Relaxed structures from a DFT study of randomly placed Cu atoms on Zr sites in ZrN (Fm-3m); 2.9 per 100 lattice sites, or 6% of the Zr sites

They can include metastable forms, forms that only their symmetry keeps from distorting, and reference structures, such as a clean host or a free molecule. Many lattices were held, and may come from another functional. Learned potentials proposed many of the starting structures, and made any amorphous part.

A periodic cell (6 Cu, 104 N and 98 Zr atoms), relaxed in PBEsol with the lattice free:
208
Lattice="6.8331 -9.1154 6.8381 -11.3749 -6.8228 0.0047 4.5546 -6.8228 -11.3776" pbc="T T T"
Zr -6.798 -13.644 -11.349
N -4.551 -15.988 -9.099
N -2.224 -13.633 -9.098
Zr 0.03 -13.636 -9.102
Zr -2.307 -11.364 -9.088
Zr 2.269 -11.358 -9.095
N -4.559 -11.277 -9.108
N -0.016 -11.347 -9.096
N -2.291 -9.075 -9.095
N 2.281 -9.078 -9.119
Zr 4.572 -9.064 -9.087
Zr 0.001 -9.047 -9.088
Zr 2.198 -6.806 -9.073
N 4.485 -6.82 -9.118
Cu -4.255 -13.976 -8.839
Zr -0.051 -15.874 -6.86
Zr -4.554 -11.373 -6.863
Zr 2.245 -9.048 -6.874
Zr 4.621 -6.827 -6.858
Cu -1.435 -19.033 -6.825
N 0.129 -18.04 -6.824
Zr -4.504 -15.965 -6.824
N 2.263 -15.926 -6.806
N -2.271 -15.846 -6.818
N -4.533 -13.642 -6.779
Zr -2.291 -13.582 -6.826
N -0.016 -13.637 -6.809
Zr 2.272 -13.641 -6.809
N 4.529 -13.644 -6.822
Zr 6.788 -13.603 -6.818
N -6.837 -11.363 -6.819
Zr 0.001 -11.394 -6.828
Zr 4.492 -11.366 -6.818
N 6.751 -11.364 -6.824
N -2.273 -11.329 -6.821
N 2.246 -11.342 -6.811
N -4.554 -9.077 -6.831
Zr -2.276 -9.076 -6.838
N 0.002 -9.124 -6.828
N 4.552 -9.095 -6.825
N 2.349 -6.815 -6.828
Zr 2.243 -4.578 -6.843
Cu -0.286 -7.08 -6.531
Zr -0.01 -18.215 -4.565
Zr -2.259 -15.96 -4.594
N -4.541 -15.929 -4.553
N 0.01 -15.919 -4.599
Zr 6.834 -15.918 -4.619
N -2.272 -13.658 -4.555
Zr 9.123 -13.639 -4.562
Zr -6.826 -11.376 -4.563
N -4.551 -11.372 -4.56
Zr 6.865 -11.376 -4.583
N -6.837 -9.085 -4.563
Zr -4.565 -9.078 -4.564
N -2.273 -9.08 -4.551
N 2.262 -9.078 -4.613
Zr 4.515 -9.092 -4.558
N -4.548 -6.813 -4.562
Zr -2.272 -6.814 -4.554
Zr 2.258 -6.844 -4.558
N 4.547 -6.826 -4.569
Zr 0.009 -4.565 -4.586
N 2.274 -4.554 -4.56
N 0.009 -20.478 -4.462
Zr 2.281 -20.495 -4.483
N -2.267 -18.2 -4.488
N 2.265 -18.207 -4.538
Zr 4.558 -18.196 -4.522
N 6.837 -18.197 -4.536
Zr 2.251 -15.924 -4.526
N 4.547 -15.921 -4.527
N 9.115 -15.92 -4.542
Zr -4.537 -13.662 -4.503
N 6.841 -13.65 -4.543
Zr 0.003 -13.648 -4.499
N 2.27 -13.631 -4.53
Zr 4.543 -13.648 -4.536
Zr -2.276 -11.351 -4.549
N -0.002 -11.353 -4.539
N 4.549 -11.366 -4.545
Zr 2.264 -11.326 -4.529
Zr 0.029 -9.077 -4.526
N 0.007 -6.806 -4.505
Cu -0.28 -16.26 -2.577
N 0.004 -18.273 -2.272
Zr 2.253 -18.107 -2.258
Zr -4.539 -15.929 -2.289
N -2.303 -15.919 -2.27
N 2.352 -15.903 -2.262
N 6.841 -15.918 -2.344
N -4.546 -13.653 -2.291
Zr -2.229 -13.663 -2.283
Zr 2.249 -13.72 -2.262
N 9.126 -13.654 -2.286
N 0.015 -13.566 -2.262
N 4.542 -13.644 -2.266
N -6.836 -11.378 -2.301
Zr -4.556 -11.363 -2.274
N -2.257 -11.372 -2.273
N 2.271 -11.43 -2.281
Zr 4.558 -11.38 -2.27
N 6.838 -11.377 -2.284
Zr 0.03 -11.283 -2.263
N -9.104 -9.059 -2.265
Zr -6.829 -9.094 -2.27
N -4.577 -9.089 -2.271
Zr -2.329 -9.09 -2.282
N -0.065 -9.059 -2.287
N 4.584 -9.089 -2.291
Zr -4.561 -6.816 -2.26
N -2.268 -6.826 -2.283
N 2.262 -6.754 -2.298
Zr 4.504 -6.839 -2.283
N 0.002 -4.565 -2.292
Zr -2.274 -4.543 -2.283
Zr 2.27 -4.499 -2.285
Zr 0.009 -2.303 -2.27
Zr 0.047 -20.554 -2.222
Zr -2.268 -18.214 -2.224
Zr 4.643 -15.911 -2.242
Zr 6.834 -13.675 -2.243
N -6.842 -6.807 -2.235
Zr 0.033 -6.849 -2.237
Cu 2.546 -9.415 -1.999
Zr -4.55 -13.659 -0.065
N -2.27 -18.205 0.022
Zr 0.01 -18.175 -0.006
N -4.544 -15.899 0.001
Zr -2.231 -15.911 0.005
Zr 2.204 -15.918 -0.018
N 4.495 -15.917 0.006
Zr 0.003 -13.665 -0.036
Zr 4.592 -13.67 0.001
N -2.274 -13.644 0.001
N 2.287 -13.647 0.002
N 6.838 -13.583 0.003
Zr -6.834 -11.373 -0.037
N -4.556 -11.375 0.015
Zr -2.267 -11.373 -0.003
N 0.006 -11.377 0.003
Zr 2.275 -11.373 0.002
N 4.553 -11.38 -0.001
Zr 6.826 -11.316 -0.008
Zr -9.104 -9.063 0.035
N -6.834 -9.093 0.026
Zr -4.563 -9.091 0.02
N -2.271 -9.095 0.006
Zr 0.023 -9.099 -0.028
Zr 4.544 -9.097 -0.003
N -9.112 -6.807 -0.045
Zr -6.87 -6.808 0.025
N -4.566 -6.82 0.015
Zr -2.273 -6.82 -0.005
N 0.007 -6.819 0.014
Zr 2.28 -6.841 -0.037
N 4.547 -6.824 0.007
N -6.84 -4.54 0.013
Zr -4.556 -4.544 0.016
N -2.27 -4.548 0.006
Zr 0.013 -4.536 0
N 2.281 -4.547 0.016
Zr -2.275 -2.269 0.008
N 0.003 -2.26 0.01
N -0.001 -15.915 0.079
N 2.269 -9.087 0.051
N -4.546 -13.648 2.199
N -6.836 -11.363 2.232
Zr -2.277 -18.198 2.27
Zr -4.552 -15.879 2.31
N -2.274 -15.911 2.265
Zr 0 -15.92 2.343
N -0.01 -13.653 2.283
Zr 2.28 -13.665 2.278
N 4.563 -13.666 2.274
Zr -2.303 -13.635 2.298
Zr -4.567 -11.401 2.293
N -2.281 -11.372 2.288
Zr 0.01 -11.377 2.277
N 2.288 -11.375 2.273
Zr 4.567 -11.393 2.268
N 6.831 -11.373 2.279
Zr -6.831 -9.14 2.32
N -4.558 -9.102 2.275
Zr -2.275 -9.108 2.299
N 0.005 -9.103 2.271
Zr 2.282 -9.091 2.335
N 4.552 -9.092 2.275
N -2.273 -6.824 2.277
Zr -0.013 -6.824 2.269
N 2.286 -6.84 2.27
Zr 4.573 -6.802 2.293
Zr 2.311 -4.595 2.329
N 0.01 -4.537 2.28
Zr -2.275 -15.924 4.518
N 2.286 -9.097 4.547
Zr 4.578 -9.118 4.547
N 4.4 -6.955 4.547
N -4.551 -15.975 4.564
Zr 0.04 -13.651 4.581
N 2.294 -13.665 4.568
N -2.21 -13.644 4.568
Zr -2.265 -11.393 4.564
N 0.005 -11.377 4.564
Zr 2.277 -11.397 4.556
N 4.565 -11.385 4.558
Zr 0.002 -9.1 4.564
Cu -4.204 -13.972 4.897

A periodic cell (6 Cu, 104 N and 98 Zr atoms), relaxed in PBEsol with the lattice free:
208
Lattice="-11.3718 0.0081 -6.8191 -4.5685 9.0922 9.1142 4.5609 9.0975 -9.1233" pbc="T T T"
N -6.826 9.098 -13.676
Zr -4.531 9.074 -13.697
N 0.019 9.094 -11.48
N -6.824 6.831 -11.388
Zr -6.846 9.104 -11.358
N -4.536 9.093 -11.392
Zr -2.232 9.089 -11.389
N -6.828 11.379 -11.391
Zr -4.54 11.363 -11.396
Zr -4.551 6.84 -11.335
Zr -9.095 6.918 -11.343
N -9.089 11.51 -9.279
Zr -9.095 4.481 -9.168
N 2.371 9.096 -9.174
N -6.831 4.552 -9.118
N -9.098 6.738 -9.112
N -4.546 6.839 -9.101
Zr -2.229 6.835 -9.122
Zr -6.875 6.861 -9.112
N -6.787 9.101 -9.126
Zr -4.545 9.111 -9.103
N -2.287 9.104 -9.136
Zr -6.857 11.367 -9.087
N -4.537 11.365 -9.116
Zr -2.21 11.36 -9.124
N -6.837 13.638 -9.12
Zr -9.098 13.689 -9.042
Cu -0.254 8.975 -8.777
Cu -9.092 9.94 -8.281
N -9.095 4.544 -6.86
Zr -9.101 6.786 -6.875
Zr -4.546 6.834 -6.855
Zr 0.019 6.838 -6.854
Zr -6.845 9.131 -6.855
Zr 2.26 9.101 -6.949
Zr 0.012 11.387 -6.87
N 2.281 11.363 -6.885
N -6.75 15.91 -6.851
Zr -9.09 2.312 -6.782
N -6.829 2.259 -6.841
Zr -6.829 4.545 -6.843
N -4.547 4.556 -6.837
Zr -2.267 4.556 -6.84
N -11.366 6.839 -6.831
N -6.832 6.837 -6.841
N -2.261 6.829 -6.841
N 2.28 6.828 -6.846
Zr -11.355 9.125 -6.849
N -4.548 9.11 -6.844
Zr -2.26 9.104 -6.838
N 0.021 9.11 -6.763
N -6.746 11.384 -6.844
Zr -4.491 11.375 -6.846
N -2.234 11.376 -6.844
Zr -6.879 13.644 -6.84
N -4.542 13.643 -6.841
Zr -2.21 13.645 -6.828
Zr -11.363 13.654 -6.793
N -9.111 13.67 -6.843
N -9.095 8.952 -6.712
Cu -9.422 11.644 -6.459
Cu -9.431 15.748 -6.526
N 2.275 9.125 -4.678
Zr -11.374 2.262 -4.569
Zr -6.812 2.263 -4.56
N -4.567 2.267 -4.559
N -11.386 4.547 -4.553
N -6.825 4.55 -4.561
Zr 0.039 4.528 -4.563
Zr -4.551 4.56 -4.556
N -2.262 4.55 -4.569
N 2.274 4.625 -4.578
Zr -11.373 6.829 -4.554
N -9.1 6.834 -4.567
Zr -6.833 6.832 -4.567
N -4.55 6.834 -4.58
Zr -2.263 6.837 -4.565
N 0.013 6.822 -4.574
N -11.376 9.107 -4.557
N -6.841 9.104 -4.574
Zr -4.556 9.108 -4.567
N -2.243 9.117 -4.566
N 0.012 11.324 -4.583
Zr 2.275 11.335 -4.627
Zr -6.852 11.376 -4.608
N -4.55 11.38 -4.581
Zr -2.233 11.409 -4.57
N -6.861 13.647 -4.566
Zr -4.607 13.645 -4.584
Zr -9.103 13.659 -4.571
N -2.331 13.653 -4.575
Zr -6.847 15.918 -4.601
N -4.55 15.915 -4.571
N -9.095 2.256 -4.54
Zr -9.102 4.541 -4.542
Zr -9.11 9.128 -4.543
Zr 0.056 9.073 -4.487
Zr -11.428 11.374 -4.523
N -9.112 11.372 -4.473
N -11.393 13.652 -4.539
Zr -11.404 15.935 -4.549
N -9.106 15.923 -4.486
Cu 0.312 13.36 -4.258
Zr -4.544 2.23 -2.271
N -6.818 2.266 -2.276
N -2.263 2.269 -2.301
Zr 0.024 2.255 -2.316
N -13.598 4.549 -2.283
Zr -11.349 4.543 -2.267
N -9.092 4.54 -2.264
N -4.55 4.537 -2.306
Zr -2.271 4.546 -2.302
N 0.012 4.546 -2.298
Zr -6.827 4.551 -2.279
N -11.405 6.818 -2.27
Zr -9.1 6.814 -2.274
N -6.825 6.824 -2.286
Zr -4.554 6.835 -2.305
N -2.262 6.831 -2.289
Zr 0.048 6.856 -2.291
Zr -11.385 9.096 -2.273
N -9.118 9.103 -2.27
Zr -6.837 9.101 -2.286
N -4.573 9.104 -2.291
Zr -2.308 9.109 -2.296
N -0.043 9.108 -2.29
N -11.352 11.378 -2.278
N -6.826 11.378 -2.305
Zr -4.558 11.384 -2.302
N -2.25 11.379 -2.312
Zr 0.037 11.365 -2.282
Zr -11.426 13.636 -2.279
N -9.124 13.649 -2.285
Zr -6.84 13.65 -2.285
N -4.554 13.663 -2.298
Zr -2.26 13.654 -2.318
N -6.838 15.921 -2.297
Zr -4.551 15.943 -2.28
N -2.268 15.918 -2.301
Zr 0.022 15.908 -2.325
Zr -9.079 11.375 -2.222
N -0.001 13.65 -2.227
Cu -13.432 11.031 -1.97
Zr -4.54 4.597 -0.071
N -13.658 6.826 -0.089
Zr -2.322 11.386 -0.063
N 0.005 2.247 -0.028
N -4.536 2.327 -0.021
Zr -2.306 2.253 -0.022
Zr -9.108 4.549 0.016
N -6.813 4.535 0.003
N -2.276 4.537 -0.028
Zr 0.005 4.536 -0.032
Zr -11.415 6.812 0.03
N -9.108 6.82 0.005
Zr -6.813 6.814 -0.002
N -4.548 6.845 -0.004
Zr -2.275 6.817 -0.013
Zr -13.655 9.054 0.027
N -11.386 9.082 0.004
Zr -9.109 9.085 0.006
N -6.829 9.093 -0.002
Zr -4.545 9.109 -0.009
N -2.256 9.108 -0.013
Zr -11.395 11.361 0.005
N -9.123 11.363 0.01
Zr -6.831 11.381 -0.002
N -4.568 11.354 0.001
N -0.078 11.385 -0.01
Zr -9.12 13.643 0
Zr -4.562 13.595 -0.012
N -6.835 13.661 -0.003
N -2.271 13.66 -0.018
N -4.56 15.887 -0.021
Zr -2.35 15.943 -0.034
N -0.084 15.912 -0.038
N -13.664 11.345 0.065
N -4.547 4.546 2.189
Zr -2.308 4.541 2.247
N -2.28 6.829 2.249
N -2.292 11.38 2.198
Zr -9.053 6.81 2.278
N -6.802 6.818 2.278
Zr -4.555 6.796 2.304
Zr -15.853 9.069 2.272
N -13.634 9.133 2.27
Zr -11.421 9.052 2.278
N -9.114 9.083 2.255
Zr -6.817 9.098 2.28
N -4.548 9.097 2.276
Zr -2.284 9.128 2.28
Zr -9.114 11.369 2.265
N -6.822 11.371 2.278
Zr -4.53 11.379 2.299
Zr -2.296 13.621 2.291
N -4.565 13.657 2.268
Zr -2.32 6.749 4.491
Zr -6.802 6.785 4.546
N -4.553 6.895 4.548
N -2.289 9.01 4.539
Zr -9.114 9.081 4.501
Zr -4.527 9.17 4.544
Zr -6.893 11.367 4.541
N -4.623 11.394 4.54
N -11.385 9.083 4.561
N -6.821 9.088 4.555
Zr -6.853 9.087 6.838
N -4.557 9.077 6.819

A periodic cell (6 Cu, 104 N and 98 Zr atoms), relaxed in PBEsol with the lattice free:
208
Lattice="0.0039 -9.0965 9.1037 -4.5409 9.1169 9.1222 -13.6267 -2.2771 -2.2846" pbc="T T T"
Zr -9.07 -0.049 -0.05
Zr -13.623 -4.556 0
N -13.598 -2.273 -0.009
Zr -11.355 -2.285 -0.015
N -9.081 -2.306 -0.019
Zr -6.811 -2.305 0.034
Zr -4.571 0.021 0.043
Cu -7.111 -0.206 1.953
N -9.149 -4.571 2.242
N -13.648 -4.561 2.274
Zr -11.406 -4.564 2.265
Zr -13.622 -2.27 2.277
N -11.327 -2.286 2.263
Zr -9.023 -2.311 2.269
N -6.809 -2.289 2.277
N -2.293 -2.27 2.294
Zr -4.598 -2.242 2.291
N -13.634 0.01 2.276
Zr -11.386 -0.009 2.26
N -9.137 -0.012 2.281
N -4.479 0.014 2.295
Zr -2.219 0.012 2.284
Zr -9.032 2.241 2.285
Zr -4.583 2.256 2.292
N -2.277 2.28 2.311
Cu -6.512 -4.413 2.638
N -9.081 -6.826 4.461
Zr -6.881 -6.811 4.542
Zr -13.628 -4.557 4.548
N -11.333 -4.553 4.546
Zr -9.054 -4.58 4.469
Zr -11.343 -2.282 4.541
N -9.075 -2.282 4.531
Zr -6.814 -2.251 4.519
N -11.327 -0.003 4.538
Zr -9.031 -0.005 4.526
Zr -4.588 0.014 4.535
Zr -11.338 2.273 4.539
Zr -6.812 2.268 4.537
N -6.822 4.55 4.549
N -13.606 -6.827 4.555
Zr -11.291 -6.829 4.557
N -6.813 -4.555 4.647
Zr -4.501 -4.555 4.575
N -2.275 -4.485 4.562
N -13.623 -2.275 4.554
N -4.539 -2.268 4.563
Zr -2.262 -2.212 4.561
Zr -13.617 0.005 4.552
N -6.81 0.009 4.638
N -2.291 0.033 4.563
Zr -15.903 2.286 4.552
N -13.623 2.277 4.55
N -9.081 2.28 4.563
N -4.54 2.287 4.565
Zr -2.262 2.276 4.551
N -2.278 4.559 4.564
N -9.069 -4.467 6.692
Zr -13.618 -11.362 6.816
N -9.064 -9.18 6.814
N -13.61 -9.088 6.811
Zr -11.299 -9.07 6.811
Zr -6.848 -9.069 6.781
Zr -13.656 -6.826 6.824
N -11.383 -6.829 6.81
N -6.769 -6.827 6.821
Zr -4.482 -6.815 6.817
Zr -0.034 -6.813 6.805
N -13.595 -4.558 6.824
Zr -11.319 -4.578 6.82
Zr -2.271 -4.571 6.81
N -4.573 -4.548 6.842
Zr -13.612 -2.272 6.829
N -11.326 -2.286 6.828
N -6.826 -2.285 6.834
Zr -4.55 -2.266 6.837
N -2.276 -2.27 6.83
Zr -9.07 -2.236 6.788
Zr -15.886 0.005 6.835
N -13.624 0.008 6.83
Zr -11.356 0.001 6.826
N -9.079 0.017 6.837
N -4.542 0.007 6.84
Zr -2.274 0.009 6.845
N -15.895 2.278 6.833
Zr -13.604 2.285 6.834
N -11.342 2.288 6.829
Zr -9.082 2.283 6.849
N -6.821 2.289 6.834
Zr -4.562 2.28 6.841
N -2.277 2.286 6.838
N -13.62 4.531 6.829
Zr -15.896 4.558 6.826
Zr -11.354 4.561 6.777
N -4.539 4.566 6.843
Zr -13.611 6.776 6.824
N -11.348 6.846 6.847
N -2.249 -6.818 6.897
Zr -6.844 -4.57 6.901
Zr -6.809 0.011 6.903
N -9.087 4.575 6.868
Zr -6.811 4.581 6.854
Zr -9.086 6.858 6.903
Cu -9.017 -6.327 7.38
Cu -9.296 -4.213 8.753
N -6.802 -9.084 9.033
N -9.075 -2.149 9.028
N -11.356 4.562 9.038
Zr -13.599 -9.081 9.095
N -11.321 -9.092 9.095
N -2.278 -9.086 9.109
N -13.588 -6.81 9.09
Zr -11.276 -6.81 9.079
Zr -6.839 -6.814 9.14
N -4.556 -6.814 9.104
N -11.365 -4.557 9.1
N -6.772 -4.56 9.129
Zr -4.498 -4.553 9.117
N -15.889 -4.534 9.112
Zr -13.649 -4.547 9.099
N -2.26 -4.547 9.106
Zr -15.894 -2.254 9.11
N -13.595 -2.277 9.106
Zr -11.321 -2.278 9.117
Zr -6.85 -2.285 9.147
N -4.561 -2.271 9.122
Zr -2.266 -2.26 9.11
N -15.896 0.009 9.12
Zr -13.605 0.001 9.104
N -11.336 0.004 9.121
Zr -4.557 0.017 9.133
N -2.276 0.013 9.118
Zr -15.905 2.279 9.122
N -13.63 2.282 9.079
Zr -11.353 2.315 9.138
N -9.081 2.313 9.144
Zr -6.822 2.303 9.109
N -4.544 2.293 9.138
N -15.879 4.558 9.112
Zr -13.58 4.56 9.141
Zr -4.555 4.559 9.122
N -4.54 6.84 9.122
Zr -6.811 6.856 9.14
N -9.062 -6.963 9.218
Zr -2.274 -6.824 9.172
N -6.828 0.015 9.159
Zr -9.081 0.054 9.167
Zr -9.124 4.573 9.152
N -6.832 4.571 9.153
N -9.084 6.856 9.162
Cu -9.116 -2.834 10.886
Zr -13.576 2.313 11.326
Zr -13.617 -6.813 11.369
N -11.313 -6.823 11.361
N -6.812 -6.752 11.391
Zr -15.884 -4.535 11.388
N -13.588 -4.543 11.364
Zr -11.298 -4.533 11.362
Zr -6.863 -4.477 11.353
N -4.57 -4.541 11.388
Zr -2.27 -4.54 11.391
Zr -13.646 -2.281 11.372
N -11.354 -2.283 11.378
Zr -4.504 -2.258 11.396
N -15.917 -2.25 11.388
N -6.788 -2.229 11.414
Zr -11.312 -0.055 11.401
Zr -15.833 0.021 11.396
N -13.576 0.016 11.387
Zr -6.848 -0.009 11.405
N -4.554 0.018 11.406
N -9.084 0.121 11.406
N -11.351 2.243 11.399
N -15.886 2.287 11.396
N -6.826 2.313 11.356
Zr -4.564 2.292 11.442
Zr -9.134 2.375 11.412
N -9.022 4.601 11.404
N -4.529 4.562 11.403
N -9.069 -4.679 11.509
Zr -6.767 4.568 11.45
Cu -7.143 2.029 13.377
Zr -13.612 -4.545 13.636
N -11.332 -4.543 13.619
Zr -11.306 -2.266 13.629
Zr -6.858 -2.286 13.644
N -15.896 -4.533 13.656
Zr -9.069 -4.498 13.696
Zr -4.557 -4.53 13.661
Zr -15.885 -2.252 13.664
N -13.606 -2.258 13.653
N -4.557 -2.246 13.665
N -15.892 0.019 13.661
Zr -13.607 0.045 13.687
N -11.332 0.03 13.653
Zr -9.076 0.006 13.652
N -6.809 -0.021 13.684
Zr -4.565 0.052 13.677
N -9.155 2.31 13.686
N -4.464 2.301 13.688
Zr -4.58 4.534 13.69
N -9.077 -2.239 13.752
N -15.878 -2.251 15.937
N -6.824 -2.236 15.944
Zr -4.553 -2.248 15.94
N -4.534 0.03 15.949
Zr -6.81 0.052 15.941
N -9.098 0.028 15.955
